First-principles data

## CF3COOH adsorbed on amorphous HfO2 with 6.7 OH per nm², coverage 0.84 per nm², intact
HSE06-D3//r²SCAN+rVV10 results
remark: not checked against measurements; one small patch, and a learned potential made the glass; at best metastable, as a reacted form is lower in r2SCAN+rVV10; a bond of the surface opens
adsorption energy, negative when adsorption is favourable: -1.24 eV

## α-cristobalite SiO2(101) with 4.9 single silanols per nm², reaction O-H* + InCl3 → O-InCl2* + HCl (first ligand exchange), 1.63 nm² cell
transition-state theory on r²SCAN+rVV10 results
remark: this method missed its lab check on barriers; the products lie above the transition state
common logarithm of the rate coefficient in s⁻¹ for reaction from the adsorbed state at T = 100 °C: 4.5
common logarithm of the rate coefficient in s⁻¹ for reaction from the adsorbed state at T = 200 °C: 6.1
common logarithm of the rate coefficient in s⁻¹ for reaction from the adsorbed state at T = 300 °C: 7.1
common logarithm of the rate coefficient in s⁻¹ for reaction from the adsorbed state at T = 400 °C: 7.8